DFT results

The (11-20) surface of TaCrB4 [P6/mmm] (9.2 Å film) was studied in PBEsol+DMFT, where its maximum PM-phase persistent d-shell moment equals 0.784 μB, its largest unscreened (instantaneous) d-shell local moment equals 2.050 μB and its mass enhancement m*/m equals 1.462.
Within r²SCAN, an AuCu5(10-10) slab [#189] (3.9 Å film) (remark: doubtful) is found to have a vacuum work function of 4.58 eV.
Within HSE, C incorporated on the N sublattice (next to 1 Al, 3 Sc and 2 Y) in YSc4AlN6 [#8] (1 in 12) is found to have a computed largest Eg near the Fermi energy of 0.625 eV and a computed occupied-unoccupied gap of 0.000 eV.
Co2AuCu3Sn6 [P312] was studied in PET-OMat-S (machine-learned potential) (remark: without LO-TO splitting), where its highest optical phonon frequency at Γ equals 244 1/cm.
Ge substituting for As in CuGa3As2Se2 [P-4m2] (1 in 8) was studied in AM05 (remark: doubtful: it includes the strain energy of another functional's geometry), where its energy of substitution equals 0.83 eV.
Within GGA-PBEsol, the (110) surface of Ta5W3 [P4/mmm] (6.8 Å film) is found to have a surface formation energy of 3.02 J m⁻².
Within HSE, Sn3Ge6Si14P [#1] (far pair) (remark: doubtful: it includes the strain energy of another functional's geometry) is found to have an energy change ΔE on forming the pair from isolated defects of 0.631 eV.
Within MACE-MPA-0 (machine-learned potential), a neutral Sr interstitial in SrRh6Sn3As [#187] (33-atom cell, from the pure elements) is found to have an E_f of 4.10 eV.
Within PBEsol+D3, a NaAlSe2(110) slab [#122] (9.4 Å film) is found to have an electron affinity of 2.71 eV.
Within revTPSS, a neutral Sr interstitial in SrPtAl6 [#123] (32-atom cell, from the pure elements) (remark: doubtful: it includes the strain energy of another functional's geometry) is found to have an E_f of 2.29 eV.
Within r²SCAN, the neutral Sn vacancy (site 2 of 2) in Pd3Ni3Ag2Sn4 [#10] (24-atom cell) is found to have an average nearest-neighbor outward relaxation at the defect site of 0.048 angstrom and a maximum host-atom displacement of 0.575 angstrom.
The neutral O vacancy (3-fold site) in Zr3PbO8 [#121] (24-atom cell) was studied in GW (G₀W₀@r2SCAN), where its computed largest Eg near the Fermi energy equals 2.620 eV and its computed occupied-unoccupied gap equals 2.620 eV.
Within HSE12s, a 2D sheet of VSCl [#12] (1 layer) (remark: doubtful: this k-mesh is coarse for a metal) is found to have a valence band maximum below the vacuum level of 7.21 eV.
PdHg [#198] was studied in WC, where its density of states within about 0.2 eV of the Fermi energy equals 0.408 states/eV per atom.
Within PET-OMAD-S (machine-learned potential), an YPd3Au4(010) slab [#71] (10.3 Å film) is found to have a surface formation energy of 1.41 J m⁻².
Within r²SCAN, MoCo3Al2 [#123] is found to have a cell volume per atom of 11.7 Å³ per atom.